## Cs2La2CeSe6 (C2/m, #12)
r2SCAN + SOC results
valence spin splitting: 0.00 meV
valence spin splitting coefficient α: 0.00 eV Å
conduction spin splitting: 0.00 meV
conduction spin splitting coefficient α: 0.00 eV Å

## RbK3Tl4Cl8 (R-3m, no. 166)
r2SCAN + SOC results
valence spin splitting: 0.00 meV
valence spin splitting coefficient α: 0.00 eV Å
conduction spin splitting: 0.00 meV
conduction spin splitting coefficient α: 0.00 eV Å

## Mg$_3$PN (P4/mbm, No. 127)
r2SCAN + SOC results
valence spin splitting: 0.00 meV
valence spin splitting coefficient α: 0.00 eV Å
conduction spin splitting: 0.00 meV
conduction spin splitting coefficient α: 0.00 eV Å

## C11H12Cl2N2OS (P-1)
r2SCAN + SOC results
valence spin splitting: 0.00 meV
valence spin splitting coefficient α: 0.00 eV Å
conduction spin splitting: 0.00 meV
conduction spin splitting coefficient α: 0.00 eV Å

## Cs2SiH5F (I4mm)
r2SCAN + SOC results
valence spin splitting: 0.00 meV
conduction spin splitting: 0.00 meV

## potassium thallium magnesium fluoride KTl$_2$MgF$_5$ (Immm, No. 71)
r2SCAN + SOC results
valence spin splitting: 0.00 meV
valence spin splitting coefficient α: 0.00 eV Å
conduction spin splitting: 0.00 meV
conduction spin splitting coefficient α: 0.00 eV Å

## rubidium lead gallium fluoride RbPbGaF$_6$ (P312, No. 149)
r2SCAN + SOC results
valence spin splitting: 8 meV
conduction spin splitting: 0.00 meV

## Li$_6$H$_5$F (C2/m, No. 12)
r2SCAN + SOC results
valence spin splitting: 0.00 meV
valence spin splitting coefficient α: 0.00 eV Å
conduction spin splitting: 0.00 meV
conduction spin splitting coefficient α: 0.00 eV Å

## C$_{18}$H$_{14}$O (P2$_1$, No. 4)
r2SCAN + SOC results
valence spin splitting: 0.00 meV
conduction spin splitting: 0.00 meV

## cesium lead protactinium oxide Cs$_3$Pb$_2$PaO$_6$ (P$\bar{3}$m1, No. 164)
r2SCAN + SOC results
valence spin splitting: 0.00 meV
valence spin splitting coefficient α: 0.00 eV Å
conduction spin splitting: 0.00 meV
conduction spin splitting coefficient α: 0.00 eV Å

## FrAlP$_2$S$_7$ (C2, No. 5)
r2SCAN + SOC results
valence spin splitting: 5 meV
valence spin splitting coefficient α: 0.09 eV Å
conduction spin splitting: 8 meV

## Ta$_3$TeBr$_7$ (Cm, No. 8)
r2SCAN + SOC results
valence spin splitting: 18 meV
conduction spin splitting: 19 meV
conduction spin splitting coefficient α: 0.21 eV Å

## C$_3$H$_6$N$_7$NaO$_2$ (C2/c, No. 15)
r2SCAN + SOC results
valence spin splitting: 0.00 meV
valence spin splitting coefficient α: 0.00 eV Å
conduction spin splitting: 0.00 meV
conduction spin splitting coefficient α: 0.00 eV Å

## CdAsSe$_2$Cl (C2/m, No. 12)
r2SCAN + SOC results
valence spin splitting: 0.00 meV
valence spin splitting coefficient α: 0.00 eV Å
conduction spin splitting: 0.00 meV
conduction spin splitting coefficient α: 0.00 eV Å

## Pb$_3$Zn$_3$WO$_6$(PO$_4$)$_2$ (P321, No. 150)
r2SCAN + SOC results
valence spin splitting: 35 meV
conduction spin splitting: 60 meV
conduction spin splitting coefficient α: 0.30 eV Å

## LaPO4 (P6222)
r2SCAN + SOC results
valence spin splitting: 0.00 meV
conduction spin splitting: 15 meV
conduction spin splitting coefficient α: 0.10 eV Å

## ScSb$_3$S$_6$ (P2$_1$/m, No. 11)
r2SCAN + SOC results
valence spin splitting: 0.00 meV
valence spin splitting coefficient α: 0.00 eV Å
conduction spin splitting: 0.00 meV
conduction spin splitting coefficient α: 0.00 eV Å

## C$_{13}$H$_9$BCl$_3$N (P$\bar{1}$, No. 2)
r2SCAN + SOC results
valence spin splitting: 0.00 meV
valence spin splitting coefficient α: 0.00 eV Å
conduction spin splitting: 0.00 meV
conduction spin splitting coefficient α: 0.00 eV Å

## sodium palladium carbide Na$_2$PdC$_2$ (P$\bar{3}$m1, No. 164)
r2SCAN + SOC results
valence spin splitting: 0.00 meV
valence spin splitting coefficient α: 0.00 eV Å
conduction spin splitting: 0.00 meV
conduction spin splitting coefficient α: 0.00 eV Å

## osmium technetium oxide OsTc$_2$O$_8$ (P$\bar{3}$m1, No. 164)
r2SCAN + SOC results
valence spin splitting: 0.00 meV
valence spin splitting coefficient α: 0.00 eV Å
conduction spin splitting: 0.00 meV
conduction spin splitting coefficient α: 0.00 eV Å

## BiScO$_3$ (bismuth scandate) (C2/m, No. 12)
r2SCAN + SOC results
valence spin splitting: 0.00 meV
valence spin splitting coefficient α: 0.00 eV Å
conduction spin splitting: 0.00 meV
conduction spin splitting coefficient α: 0.00 eV Å

## C15H16O4S (P-1)
r2SCAN + SOC results
valence spin splitting: 0.00 meV
valence spin splitting coefficient α: 0.00 eV Å
conduction spin splitting: 0.00 meV
conduction spin splitting coefficient α: 0.00 eV Å

## CdSiN$_2$ (Pna2$_1$, No. 33)
r2SCAN + SOC results
valence spin splitting: 0.00 meV
conduction spin splitting: 0.00 meV

## RbCdGeAs$_2$ (P$\bar{1}$, No. 2)
r2SCAN + SOC results
valence spin splitting: 0.00 meV
valence spin splitting coefficient α: 0.00 eV Å
conduction spin splitting: 0.00 meV
conduction spin splitting coefficient α: 0.00 eV Å